Computed values

Compound, Functional, Remark, Result
Ru(0001) coating on Ta-terminated ε-Fe2N-type Ta2N(10−11), r²SCAN+rVV10, -, separation between the metal and substrate slabs 1.82 Å
Ta(110) on ZrO2(111) (baddeleyite structure), r²SCAN+rVV10, this method failed a lab check: a work of adhesion's change between two substrates, ideal work of separation (W_sep) 2.38 J/m2; work of adhesion (lesser of the work of separation and twice the metal surface energy) 2.38 J/m2; equilibrium wetting angle θeq 100 deg
rhombohedral InSe(0001) grown on hexagonal MoS2(0001), r²SCAN+rVV10 with HSE06 band edges, -, VBO (InSe − MoS2) 0.02 eV; CBO (InSe − MoS2) -0.30 eV
"Al0.3125Ga0.6875As0.625P0.375/AlP, (110) orientation, at the in-plane lattice constant of GaAs", HSE06 + spin-orbit coupling, -, CBO (AlP − Al0.3125Ga0.6875As0.625P0.375) -0.519 eV; VBO (Al0.3125Ga0.6875As0.625P0.375 − AlP) 0.622 eV; calculated band gap Eg of Al0.3125Ga0.6875As0.625P0.375 1.946 eV; calculated band gap Eg of AlP 2.049 eV
MoTeS on CdI2, r²SCAN+rVV10 with HSE06 band edges, -, CBO (MoTeS − CdI2) -1.174 eV
Si0.8125Ge0.1875/Si0.5625Ge0.4375 on Si(110), HSE06 + spin-orbit coupling, -, CBO (Si0.5625Ge0.4375 − Si0.8125Ge0.1875) 0.060 eV; VBO (Si0.8125Ge0.1875 − Si0.5625Ge0.4375) -0.264 eV; calculated band gap Eg of Si0.8125Ge0.1875 0.955 eV; calculated band gap Eg of Si0.5625Ge0.4375 0.752 eV
AgAlSe2(101) grown on Bi2O2Se(112), r²SCAN+rVV10 with HSE06 band edges, -, VBO (AgAlSe2 − Bi2O2Se) 0.02 eV
film of MoSi2(101) on Ge2Sb2Te5(0001), r²SCAN+rVV10, -, smallest cross-interface atomic separation 2.50 Å; interface dipole 0.68 eV
MgCu2/AlGaN2(0001) interface, r²SCAN with HSE06 band edges, this method failed its lab check, n-type Schottky barrier 2.22 eV; p-type Schottky barrier 1.96 eV
Hf3Rh5/ZnO(000-1) interface, r2SCAN, -, interfacial energy per unit area (γ_int) -1.40 J/m2
Ag(111) on Y2Si2O7(110) (thortveitite structure), r²SCAN+rVV10 with HSE06 band edges, -, n-type Schottky barrier 2.74 eV
PtTeS/PtSeTe vdW heterojunction, r²SCAN+rVV10 with HSE06 band edges, "unreliable, as it has next to no gap; this method failed a lab check: barrier for holes", VBO (PtSeTe − PtTeS) 1.185 eV
film of YAg(100) on Hf2N2S(01-11), r²SCAN+rVV10, -, smallest cross-interface atomic separation 2.20 Å; interface dipole -0.49 eV
a-La0.6Mg0.4O1.3/GaN, r²SCAN with hybrid band edges, a learned potential made the glass; this method failed a lab check: barrier for electrons, conduction band discontinuity (La0.6Mg0.4O1.3 relative to GaN) 1.521 eV
film of MgF2(101) on Pd(111), r²SCAN+rVV10, this method missed its lab check, out-of-plane static dielectric constant of the film 4.81
Tl(0001) on O-ended PtCoO2(01−11) (delafossite structure), r²SCAN+rVV10, -, ideal work of separation (W_sep) 1.68 J/m2; work of adhesion (lesser of the work of separation and twice the metal surface energy) 0.94 J/m2; equilibrium wetting angle θeq 0 deg; separation between the metal and substrate slabs 1.42 Å